Simulation summary

Within r2SCAN+rVV10, Tl2Ti(BO3)2 (R-3) (no spin) is found to have a volumetric mass density of 6.20 g/cm³ and a cohesive energy of the solid of 5.93 eV/atom.
Within DFT (r2SCAN), ScHfIr8 (Amm2) (no spin) is found to have a bulk modulus K of 295 GPa.
La2MgMoO6 (P-1) was studied in r2SCAN+U, where its formation energy per atom equals -3.2 eV/atom.
BaBe2P2 (P-3m1) was studied in hybrid DFT (HSE06), where its calculated energy band gap equals 0.6 eV.
Within DFT (r2SCAN), SrCa2MoO6 (R3) is found to have a magnetic moment of 0.0 μ_B/atom.
Within r2SCAN+rVV10, Cs3SbBr6 (R-3c) is found to have a formation energy per atom of -1.5 eV/atom.
KNa2Cd3P3 (P63/mcm) was studied in DFT (r2SCAN), where its calculated energy band gap equals 0.7 eV.
Within DFT (r2SCAN), Ag2ZnFe2S5 (Cc) is found to have a magnetic moment of 0.0 μ_B/atom.
Within DFT (r2SCAN), ThOS (P4/nmm) is found to have a volumetric mass density of 8.68 g/cm³, a formation energy with respect to competing phases of -109 meV atom⁻¹ and a cohesive energy of the solid of 7.25 eV/atom. Experimentally, it has a density of 8.78 g/cm³ (tetragonal).
BaGeF6 (barium fluorogermanate) (R-3m) was studied in hybrid DFT (HSE06), where its calculated smallest direct band-gap energy Eg,dir equals 8.63 eV.
Within hybrid DFT (HSE06), Rb2MnPdBr6 (P4/mbm) is found to have an Eg (HSE06) of 1.29 eV.
Within r2SCAN+U, NaUO3 (Pnma) is found to have a volumetric mass density of 7.27 g/cm³ and a formation energy with respect to competing phases of -56 meV atom⁻¹. In the lab, it shows a density of 7.2 g/cm³ (orthorhombic CaTiO3 type, X-ray density, X-ray powder diffraction).